Al2Sc3N5 (space group R-3m), (0001) plane strained biaxially by +2% by HSE06 (remark: without LO-TO splitting) => highest Γ-point phonon frequency 748 1/cm
wurtzite beryllium oxide by CAM-B3LYP => calculated band-gap energy 13.1 eV [observed: band gap 10.6 eV]
Ni3CoRh2Ti2 (space group Fmmm) by GGA-PBEsol => bulk modulus K 222 GPa
C3Si2 (space group I4_1/amd) by HSE06 => volume per atom 9 Å³/atom
chalcopyrite silver gallium sulfide (space group I-42d) by HSE06 => calculated lowest direct bandgap 2.273 eV [observed: band gap 2.7 eV (300 K, thermal gap)]
Y2CuS3 (space group P-3m1) by GGA-PBEsol (remark: doubtful) => c-axis resistivity–mean free path product 218.7 10⁻¹⁶ Ω m²
SnCu5 (space group C2) by mBEEF => volume per atom 13 Å³/atom
CuHg2GaS4 (space group I-4) by r2SCAN+rVV10+SOC => ΔE_f -0.5 eV atom⁻¹
gold(I) cyanide (space group R3m) by GW (G₀W₀@r2SCAN) => calculated band-gap energy 5.6 eV
ZnMgO2 (space group P4/mmm) by BEEF-vdW => volume per atom 10 Å³/atom
α-boron by HSE12s => calculated lowest direct bandgap 2.358 eV [observed: B (amorphous): smallest direct gap 1.38 eV (film, from spectral dependence of imaginary permittivity, optical constants)]
VAg3SSe3 (space group R3m) by HSE06 => ΔE_f -0.5 eV atom⁻¹
AlTi2N MAX phase, ε_[1-100] = -2%, uniaxial by r²SCAN => volume per atom 13 Å³/atom
CdZn2MgTeSSe2 (space group Pm) by PET-MAD-S 1.6+D3(BJ) (machine-learned potential) => volume per atom 25 Å³/atom
V2PtSi2 (space group P4/mbm) by HSE06 => density of electronic states g(E) within roughly 0.2 eV on either side of the Fermi level 0.546 states/eV per atom
CsYSe2 (space group R-3m), on the lattice of CsLaSe2 by r²SCAN => average nearest-neighbour interatomic distance 3.174 Å, mean distance between the yttrium site and the 6 closest atoms 2.984 Å
L21 Co2MnGe, ε_[111] = +0.8%, uniaxial by r²SCAN => volume per atom 12 Å³/atom
FeVSb (space group P6_3/mmc), ε_[1-100] = -1.5%, uniaxial by HISS => density of electronic states g(E) within roughly 0.2 eV on either side of the Fermi level 0.396 states/eV per atom
Cd2Rb2OSe2 (space group C2/m) by HSE06 => calculated band-gap energy 2.4 eV
InIr5 (space group P-62m) by r²SCAN => c-axis resistivity–mean free path product 10.05 10⁻¹⁶ Ω m²
solid hydrogen peroxide (HO), 2 GPa by vdW-DF-cx => lowest optical phonon frequency at Γ (imaginary shown as negative) 124.1 1/cm
ZrTaB4 (space group P6/mmm) by PET-OMAD-S (machine-learned potential) => G_VRH 202.2 GPa, VRH-averaged elastic modulus E 469.0 GPa, elastic stiffness coefficient c11 517.3 GPa, elastic stiffness coefficient c12 66.71 GPa, elastic stiffness coefficient c13 138.4 GPa, elastic stiffness coefficient c33 357.4 GPa
Ti2HfBa3P6 (space group C2/m) by HSE06 => density of electronic states g(E) within roughly 0.4 eV on either side of the Fermi level 0.144 states/eV per atom, frequency of the highest optical mode at Γ in the computed cell 326.6 1/cm, mixing energy relative to BaTiP2 and BaHfP2 in the R-3m structure 9.758 meV atom⁻¹
PdGeTe (space group F-43m) by HSE06 => bulk modulus K 90 GPa